{"compound": "gaseous CHI", "system": "name: iodomethylene", "method": "G0W0@ωB97X-D3(BJ)//ωB97X-D3(BJ)", "remark": "not checked against measurements; a ground state's spin is unsure", "binding energy of occupied level 6, counted from the highest, with levels of like energy grouped [eV]": 23.6}